Calculated properties

Ti3V2N5 (space group Immm) by DFT (r2SCAN) -> density of states within about 0.2 eV of the Fermi level 0.633 states/eV per atom
ZnCd5Te6 (space group P3m1) by DFT (LDA) -> volume 32 Å³/atom
Ga3AlLi4O8 (space group P1), (001) in-plane biaxial strain of -1.2% by PET-OMAD-S+D3(BJ) (machine-learned potential) -> energy relative to the unstrained cell 1.539 meV/atom, mean in-plane stress, positive in tension -1.951 GPa
CuRb4PBr3 (space group P-6m2) by DFT (PBEsol) (remark: doubtful: it includes the strain energy of another functional's geometry) -> formation energy -1.1 eV/atom
B2 AlSc (space group Pm-3m) by DFT (PBE) -> bulk modulus 76 GPa
Ir2TlSn2 (space group P-3m1) by PET-OMat-S (machine-learned potential) -> volume 21 Å³/atom
Li4HgGeO4 (space group C2/m), at 12 GPa by DFT (PBEsol) (remark: doubtful) -> density of states within about 0.2 eV of the Fermi level 0.133 states/eV per atom
Mn3Si (space group Pm-3m), on the lattice of Ni3Si by DFT (LDA) -> net magnetic moment 1.0 μB/atom